Computed values

With scalar-relativistic r2SCAN, we obtain for an isolated Fe⁰–Pd⁰ atom pair (lowest-energy electronic solution found, interaction potential in units of the bare nucleus–nucleus Coulomb energy) (remark: not checked against measurements) a ratio of the interatomic potential to the unscreened nuclear Coulomb repulsion at 0.3 Å of 0.134, a ratio of the interatomic potential to the unscreened nuclear Coulomb repulsion at 0.35 Å of 0.105, a ratio of the interatomic potential to the unscreened nuclear Coulomb repulsion at 0.4 Å of 0.0836, a ratio of the interatomic potential to the unscreened nuclear Coulomb repulsion at 0.45 Å of 0.0673, a ratio of the interatomic potential to the unscreened nuclear Coulomb repulsion at 0.5 Å of 0.0551 and a ratio of the interatomic potential to the unscreened nuclear Coulomb repulsion at 0.6 Å of 0.0354.

Calculations on an isolated F⁰–Zr⁰ atom pair (lowest-energy electronic solution found, interaction potential in units of the bare nucleus–nucleus Coulomb energy) with scalar-relativistic r2SCAN (remark: not checked against measurements) yield a ratio of the interatomic potential to the unscreened nuclear Coulomb repulsion at 0.15 Å of 0.341, a ratio of the interatomic potential to the unscreened nuclear Coulomb repulsion at 0.2 Å of 0.267, a ratio of the interatomic potential to the unscreened nuclear Coulomb repulsion at 0.25 Å of 0.210, a ratio of the interatomic potential to the unscreened nuclear Coulomb repulsion at 0.3 Å of 0.165, a ratio of the interatomic potential to the unscreened nuclear Coulomb repulsion at 0.35 Å of 0.131 and a ratio of the interatomic potential to the unscreened nuclear Coulomb repulsion at 0.4 Å of 0.106.

Calculations on an isolated B⁰–F⁰ atom pair (lowest-energy electronic solution found, interaction potential in units of the bare nucleus–nucleus Coulomb energy) with scalar-relativistic r2SCAN (remark: not checked against measurements) yield a ratio of the interatomic potential to the unscreened nuclear Coulomb repulsion at 0.6 Å of 0.0642, a ratio of the interatomic potential to the unscreened nuclear Coulomb repulsion at 0.7 Å of 0.0339, a ratio of the interatomic potential to the unscreened nuclear Coulomb repulsion at 0.8 Å of 0.0138, a ratio of the interatomic potential to the unscreened nuclear Coulomb repulsion at 0.9 Å of 0.00106, a ratio of the interatomic potential to the unscreened nuclear Coulomb repulsion at 1 Å of -0.00688 and a ratio of the interatomic potential to the unscreened nuclear Coulomb repulsion at 1.1 Å of -0.0116.

With scalar-relativistic r2SCAN, we obtain for an isolated Ar⁰–Re⁰ atom pair (lowest-energy electronic solution found, interaction potential in units of the bare nucleus–nucleus Coulomb energy) (remark: not checked against measurements; lacks spin-orbit coupling, which matters here) a ratio of the interatomic potential to the unscreened nuclear Coulomb repulsion at 2.8 Å of 4.7e-05, a ratio of the interatomic potential to the unscreened nuclear Coulomb repulsion at 3 Å of 3e-05, a ratio of the interatomic potential to the unscreened nuclear Coulomb repulsion at 3.25 Å of 1.65e-05 and a ratio of the interatomic potential to the unscreened nuclear Coulomb repulsion at 3.5 Å of 8.34e-06.

With scalar-relativistic r2SCAN, we obtain for an isolated pair of neutral Rb and La atoms (lowest electronic state found, the interaction energy over the bare nuclei's repulsion) (remark: not checked against measurements) a ratio of the interatomic potential to the unscreened nuclear Coulomb repulsion at 0.35 Å of 0.0934, a ratio of the interatomic potential to the unscreened nuclear Coulomb repulsion at 0.4 Å of 0.0729, a ratio of the interatomic potential to the unscreened nuclear Coulomb repulsion at 0.45 Å of 0.0584, a ratio of the interatomic potential to the unscreened nuclear Coulomb repulsion at 0.5 Å of 0.0480, a ratio of the interatomic potential to the unscreened nuclear Coulomb repulsion at 0.6 Å of 0.0334 and a ratio of the interatomic potential to the unscreened nuclear Coulomb repulsion at 0.7 Å of 0.0229.

With scalar-relativistic r2SCAN, we obtain for an isolated Fe⁰–Ru⁰ atom pair (lowest-energy electronic solution found, interaction potential in units of the bare nucleus–nucleus Coulomb energy) (remark: not checked against measurements) a ratio of the interatomic potential to the unscreened nuclear Coulomb repulsion at 2 Å of -0.000292.

Calculations on an isolated pair of neutral N and Ta atoms (lowest electronic state found, the interaction energy over the bare nuclei's repulsion) with scalar-relativistic r2SCAN (remark: not checked against measurements; lacks spin-orbit coupling, which matters here) yield a ratio of the interatomic potential to the unscreened nuclear Coulomb repulsion at 1.4 Å of -0.000590 and a ratio of the interatomic potential to the unscreened nuclear Coulomb repulsion at 1.5 Å of -0.00110.

Calculations on an isolated Ni⁰–Cs⁰ atom pair (lowest-energy electronic solution found, interaction potential in units of the bare nucleus–nucleus Coulomb energy) with scalar-relativistic r2SCAN (remark: not checked against measurements) yield a ratio of the interatomic potential to the unscreened nuclear Coulomb repulsion at 0.3 Å of 0.126, a ratio of the interatomic potential to the unscreened nuclear Coulomb repulsion at 0.35 Å of 0.0987, a ratio of the interatomic potential to the unscreened nuclear Coulomb repulsion at 0.4 Å of 0.0792, a ratio of the interatomic potential to the unscreened nuclear Coulomb repulsion at 0.45 Å of 0.0630, a ratio of the interatomic potential to the unscreened nuclear Coulomb repulsion at 0.5 Å of 0.0499 and a ratio of the interatomic potential to the unscreened nuclear Coulomb repulsion at 0.6 Å of 0.0327.

With scalar-relativistic r2SCAN, we obtain for an isolated Nb⁰–Ag⁰ atom pair (lowest-energy electronic solution found, interaction potential in units of the bare nucleus–nucleus Coulomb energy) (remark: not checked against measurements) a ratio of the interatomic potential to the unscreened nuclear Coulomb repulsion at 0.7 Å of 0.0239, a ratio of the interatomic potential to the unscreened nuclear Coulomb repulsion at 0.8 Å of 0.0160, a ratio of the interatomic potential to the unscreened nuclear Coulomb repulsion at 0.9 Å of 0.0107, a ratio of the interatomic potential to the unscreened nuclear Coulomb repulsion at 1 Å of 0.00731, a ratio of the interatomic potential to the unscreened nuclear Coulomb repulsion at 1.1 Å of 0.00506 and a ratio of the interatomic potential to the unscreened nuclear Coulomb repulsion at 1.2 Å of 0.00354.

Calculations on an isolated Mn⁰–Ag⁰ atom pair (lowest-energy electronic solution found, interaction potential in units of the bare nucleus–nucleus Coulomb energy) with scalar-relativistic r2SCAN (remark: not checked against measurements) yield a ratio of the interatomic potential to the unscreened nuclear Coulomb repulsion at 2 Å of 2.47e-05, a ratio of the interatomic potential to the unscreened nuclear Coulomb repulsion at 2.2 Å of -0.000120 and a ratio of the interatomic potential to the unscreened nuclear Coulomb repulsion at 2.4 Å of -0.000186.

With scalar-relativistic r2SCAN, we obtain for an isolated Cd⁰–La⁰ atom pair (lowest-energy electronic solution found, interaction potential in units of the bare nucleus–nucleus Coulomb energy) (remark: not checked against measurements) a ratio of the interatomic potential to the unscreened nuclear Coulomb repulsion at 0.8 Å of 0.0148, a ratio of the interatomic potential to the unscreened nuclear Coulomb repulsion at 0.9 Å of 0.0104 and a ratio of the interatomic potential to the unscreened nuclear Coulomb repulsion at 1 Å of 0.00725.

With scalar-relativistic r2SCAN, we obtain for an isolated Li⁰–Nb⁰ atom pair (lowest-energy electronic solution found, interaction potential in units of the bare nucleus–nucleus Coulomb energy) (remark: not checked against measurements) a ratio of the interatomic potential to the unscreened nuclear Coulomb repulsion at 0.1 Å of 0.478, a ratio of the interatomic potential to the unscreened nuclear Coulomb repulsion at 0.125 Å of 0.413, a ratio of the interatomic potential to the unscreened nuclear Coulomb repulsion at 0.15 Å of 0.358, a ratio of the interatomic potential to the unscreened nuclear Coulomb repulsion at 0.2 Å of 0.278, a ratio of the interatomic potential to the unscreened nuclear Coulomb repulsion at 0.25 Å of 0.225 and a ratio of the interatomic potential to the unscreened nuclear Coulomb repulsion at 0.3 Å of 0.187.

With scalar-relativistic r2SCAN, we obtain for an isolated pair of neutral C and Zn atoms (lowest electronic state found, the interaction energy over the bare nuclei's repulsion) (remark: not checked against measurements) a ratio of the interatomic potential to the unscreened nuclear Coulomb repulsion at 0.4 Å of 0.113, a ratio of the interatomic potential to the unscreened nuclear Coulomb repulsion at 0.45 Å of 0.0916, a ratio of the interatomic potential to the unscreened nuclear Coulomb repulsion at 0.5 Å of 0.0727, a ratio of the interatomic potential to the unscreened nuclear Coulomb repulsion at 0.6 Å of 0.0463, a ratio of the interatomic potential to the unscreened nuclear Coulomb repulsion at 0.7 Å of 0.0308 and a ratio of the interatomic potential to the unscreened nuclear Coulomb repulsion at 0.8 Å of 0.0211.

Calculations on an isolated Se⁰–I⁰ atom pair (lowest-energy electronic solution found, interaction potential in units of the bare nucleus–nucleus Coulomb energy) with scalar-relativistic r2SCAN (remark: not checked against measurements) yield a ratio of the interatomic potential to the unscreened nuclear Coulomb repulsion at 2.2 Å of -0.000150 and a ratio of the interatomic potential to the unscreened nuclear Coulomb repulsion at 2.4 Å of -0.000219.

Calculations on an isolated Ga⁰–Cs⁰ atom pair (lowest-energy electronic solution found, interaction potential in units of the bare nucleus–nucleus Coulomb energy) with scalar-relativistic r2SCAN (remark: not checked against measurements) yield a ratio of the interatomic potential to the unscreened nuclear Coulomb repulsion at 0.7 Å of 0.0230, a ratio of the interatomic potential to the unscreened nuclear Coulomb repulsion at 0.8 Å of 0.0159, a ratio of the interatomic potential to the unscreened nuclear Coulomb repulsion at 0.9 Å of 0.0110, a ratio of the interatomic potential to the unscreened nuclear Coulomb repulsion at 1 Å of 0.00775, a ratio of the interatomic potential to the unscreened nuclear Coulomb repulsion at 1.1 Å of 0.00561 and a ratio of the interatomic potential to the unscreened nuclear Coulomb repulsion at 1.2 Å of 0.00414.

With scalar-relativistic r2SCAN, we obtain for an isolated La⁰–Os⁰ atom pair (lowest-energy electronic solution found, interaction potential in units of the bare nucleus–nucleus Coulomb energy) (remark: not checked against measurements) a ratio of the interatomic potential to the unscreened nuclear Coulomb repulsion at 0.4 Å of 0.0574, a ratio of the interatomic potential to the unscreened nuclear Coulomb repulsion at 0.45 Å of 0.0449, a ratio of the interatomic potential to the unscreened nuclear Coulomb repulsion at 0.5 Å of 0.0359, a ratio of the interatomic potential to the unscreened nuclear Coulomb repulsion at 0.6 Å of 0.0237, a ratio of the interatomic potential to the unscreened nuclear Coulomb repulsion at 0.7 Å of 0.0158 and a ratio of the interatomic potential to the unscreened nuclear Coulomb repulsion at 0.8 Å of 0.0107.